{"compound": "Tl2CdF4", "space_group": "I4/mmm", "system": "on the lattice of Tl2ZnF4", "method": "DFT-HSE06", "calculated band gap [eV]": 4.57}
{"compound": "HgZn4Se4Te", "space_group": "Imm2", "method": "DFT-HSE06", "calculated band gap [eV]": 1.38}